Within r²SCAN+rVV10 shifted to the HSE06 gap, monoclinic BiBaBSe4 (P21/m) is found to have a refractive index at long wavelengths of 2.97, an electronic permittivity of 8.85, a refractive index at 589 nm of 3.51, a birefringence at long wavelengths of 0.072, a birefringence at 589 nm of 0.342 and an onset of direct absorption at 1 per μm of 2.20 eV.
Within r²SCAN+rVV10 shifted to the HSE06 gap, monoclinic Ca(NH2SO3)2·4H2O (C2/c) is found to have a refractive index at long wavelengths of 1.55, an electronic permittivity of 2.41, a refractive index at 589 nm of 1.56, a birefringence at long wavelengths of 0.029, a birefringence at 589 nm of 0.029 and a Abbe number of 82.
Within r²SCAN+rVV10 shifted to the HSE06 gap, Cs3Li2PuCl9 (P-3m1) is found to have a refractive index at long wavelengths of 1.76, an electronic permittivity of 3.09, a refractive index at 589 nm of 1.82, a birefringence at long wavelengths of 0.028, a birefringence at 589 nm of 0.047 and an onset of direct absorption at 1 per μm of 2.52 eV.
cubic PdNi6O8 (Fm-3m) was studied in r²SCAN+U shifted to the HSE06 gap, where its refractive index at long wavelengths equals 2.31, its electronic permittivity equals 5.31, its refractive index at 589 nm equals 2.41, its Abbe number equals 17, its onset of direct absorption at 1 per μm equals 3.70 eV and its calculated onset above band gap equals 0.49 eV.